First-principles data

A neutral Mg vacancy defect (8-fold site) in Al2Pd4Mg3 (P-3m1, trigonal) (36-atom cell) was studied in HSE06, where its D(E) averaged from about 0.4 eV below to about 0.4 eV above E_F equals 0.337 states/eV per atom.
Within r2SCAN+D3(BJ), GaAlIn2SSe3 (Pm, monoclinic) is found to have a crystal density of 4.735 g cm⁻³, a mean distance to the closest neighbouring atom of 2.445 Å, an a of 6.641 Å, a lattice constant b of 3.807 Å, a c-axis lattice parameter of 8.541 Å and a lattice angle β of the conventional cell of 104.8 deg.
the Al3Ag3Co(11-20) surface (R3m, rhombohedral) (5.7 Å film) was studied in r2SCAN, where its surface formation energy equals 1.03 J/m².
the NbYSi(001) surface (P4/nmm, tetragonal) (15.4 Å film) was studied in SCAN+rVV10, where its D(E) averaged from about 0.2 eV below to about 0.2 eV above E_F equals 0.813 states/eV per atom.
Within HISS, the (100) surface of W2Al5 (P4/mbm) (4.6 Å film) is found to have a D(E) averaged from about 0.2 eV below to about 0.2 eV above E_F of 0.359 states/eV per atom.
RhInF6 (R-3, rhombohedral) was studied in HSE06, where its computed largest E_g near the Fermi energy equals 4.004 eV and its computed HOMO-LUMO gap equals 4.004 eV.
A Si atom occupying an Al lattice site (next to 6 Al, 2 Cu and 6 Ni) in Al6Cu2Ni3Co (Amm2, orthorhombic) (1 in 12) was studied in LDA (remark: doubtful: it includes the strain energy of another functional's geometry), where its energy of substitution equals 0.47 eV.
Within HSE06, LuRbPo2 (R-3m, rhombohedral) is found to have a computed band gap of 1.84 eV.